Simulation summary

Cu6Zn in C2/m, (100) surface, 10.3 Å film | DFT (PBEsol) | surface energy γ 1.83 J m⁻²
Ba4 Hf2 O1 S11 Zr2 in No. 139 | DFT-LDA | calculated energy band gap 0.40 eV
Nb1 O8 Sn1 V2 in No. 71 | DFT (PBEsol) | magnetization M 0.25 Bohr magnetons per atom
Ge2SiN4 in Pm, neutral N vacancy (site 5 of 8), 28-atom cell | DFT-LDA (remark: doubtful) | total magnetization of the cell 0.500 μ_B | largest atomic spin magnetic moment 0.176 μ_B
MoN in P63/mmc, W substituting for Mo (site 1 of 2), 1 in 16 | r²SCAN+SOC | DOS within ~0.4 eV of EF 0.363 states/eV per atom
Bi3 Sb1 Te6 in No. 8, atomically thin sheet, layer number N = 1 | HSEsol | calculated energy band gap 1.29 eV
Ca1 Cl6 Mg2 in No. 12, atomically thin sheet, layer number N = 1 | HSE06 hybrid DFT | E_vac − E_VBM 9.18 eV
hexagonal germanium(IV) oxide, (10-11) surface, 10.5 Å thick film | r2SCAN meta-GGA | CBM depth below vacuum 6.55 eV
BaZn2P2 in I4/mmm, (101) surface, 11.4 Å film | optB88-vdW | CBM depth below vacuum 4.36 eV
L12 Au₃Li, (111) surface, 11.5 Å thick film | DFT (PBEsol) | mean distance to the closest neighbouring atom 2.793 angstrom | film thickness (nucleus to nucleus) 9.722 angstrom | separation of the closest pair of atoms 2.766 angstrom
Bi2 S1 Te2 in No. 166, atomically thin sheet, 3L | DFT-LDA | reciprocal of the direction-averaged inverse hole effective mass 0.186 m_e
Cu1 Sn4 in No. 68, (110) surface, 5.7 Å thick film | PET-OMat-S (machine-learned potential) | surface energy γ 0.34 J m⁻²
SnCd2Se2Te in P3m1 | DFT (PBEsol) | a 4.147 angstrom | c-axis lattice parameter 10.09 angstrom
CoPd, (11-20) film, about 8 Å thick, with Fe for the outermost Pd | DFT (PBEsol) | mean distance to the closest neighbouring atom 2.389 angstrom | vertical distance between the top and bottom atoms 6.302 angstrom | distance from a substituted site to the nearest host atom in the film 2.463 angstrom
S2 Sc2 Se1 in No. 119, (100) surface, 5.7 Å thick film | PET-OMat-S (machine-learned potential) | surface energy γ 0.49 J m⁻²
Hf1 Ni4 W1, (100)-cut slab, film thickness ca. 8 Å, Miller indices {001} in the underlying tetragonal lattice, Pt substitution at the outermost Ni positions | DFT (PBEsol) | vacuum work function 5.19 eV
ordered NbS₀.₅Se₁.₅ in No. 187, neutral hydrogen interstitial defect, cell size N_atoms = 36 | PBE+D3(BJ) | largest host-atom relaxation distance 0.048 angstrom
In6AsP2Sb3 in P31m | RPBE+D3 | heat of formation -0.14 eV atom⁻¹
ordered Ge₀.₂₅Si₀.₇₅ in No. 10, (001) surface, 13.4 Å film with H-terminated surfaces | DFT (PBEsol) | calculated energy band gap 0.57 eV
GeSiS2O2 in C2 | r2SCAN meta-GGA (remark: doubtful: the cell and its end members may not have kept one structure) | mixing enthalpy with respect to I-4 GeSiO₄ and I-4 GeSiS₄ 66.22 meV per atom
lithium nickel dioxide in No. 141, (001) surface, 6.3 Å thick film | DFT (PBE) | DOS within ~0.2 eV of EF 0.523 states/eV per atom
S4 Sn1 Ti1 in No. 164, neutral hydrogen interstitial defect, (0001) biaxial strain ε = -1.2%, 24-atom cell, relative to the pure elements | DFT-LDA (remark: doubtful: it includes the strain energy of another functional's geometry) | formation enthalpy -0.27 eV
ordered Mg₀.₅Zn₀.₅O in No. 59 | DFT (PBE) | heat of formation -2.02 eV atom⁻¹
Br1 Cd1 S2 Sb1 in No. 12, (010) surface, 7.8 Å thick film | DFT (PBEsol) | CBM depth below vacuum 4.29 eV
Co1 Ni1 Si4 in No. 166 | revPBE (remark: doubtful: it includes the strain energy of another functional's geometry) | heat of formation -0.36 eV atom⁻¹
Ge2 Ni1 Ru1 in No. 31, (010) surface, 5.7 Å thick film | DFT (PBEsol) (remark: doubtful: it includes the strain energy of another functional's geometry) | surface energy γ 2.58 J m⁻²
Nb1 Se4 W1 in No. 12 | PBE+D3(BJ) | heat of formation -0.70 eV atom⁻¹
molybdenum sulfoselenide in No. 12, atomically thin sheet, layer number N = 1 | PBE+D3(BJ) | electron effective mass 0.52 m_e
ordered W₀.₅Mo₀.₅Te₂ in No. 12, atomically thin sheet, 2L | rev-vdW-DF2 | CBM depth below vacuum 3.97 eV
Hf1 S1 Se5 Sn2 in No. 8, atomically thin sheet, layer number N = 1 | r²SCAN+D3(BJ) | cleaving energy 0.29 J m⁻²
Ge2 N2 O1 in No. 36, (110) surface, 19.7 Å thick film | PBE0@PBE | calculated energy band gap 4.37 eV
Pb2 S1 Se3 Sn2 in No. 139 | HSE06 hybrid DFT (remark: doubtful: it includes the strain energy of another functional's geometry) | mixing enthalpy with respect to Pmm2 PbSnS₂ and Pmm2 PbSnSe₂ 3.491 meV per atom